Computed values

At the transition-state theory with Eckart tunneling on ωB97M-V//ωB97X-D3(BJ) level, the gas-phase oxidative addition RhH(CO)3 + N2H4 → RhH(NH2)2(CO)3 (remark: this method missed its lab check on rates; spin-contaminated; may be far slower at low pressure) shows a log10 of the reaction probability per collision (100 °C, high-pressure limit) of -34.7, a log10 of the reaction probability per collision (200 °C, high-pressure limit) of -28.1, a log10 of the reaction probability per collision (300 °C, high-pressure limit) of -23.8 and a log10 of the reaction probability per collision (400 °C, high-pressure limit) of -20.8.